According to LAK + Landauer transport, Ag at the Σ3 (111)[1-10] symmetric tilt grain boundary (coherent twin) in fcc Cu (substituting for Cu, 1.51 solute atoms per nm²) (remark: the same calculation in r2SCAN missed its lab check on pure metals' clean boundaries; the solute hardly binds there; the solute's site lies off the boundary plane; may not be converged) has an increase in resistance-area product over the clean boundary of 0.0165 fΩ m², an AR of 0.0422 fΩ m², an electron reflection coefficient R (mean) of 4.50 % and a specific Landauer conductance (per unit area) of 1.065 ×10¹⁵ S/m².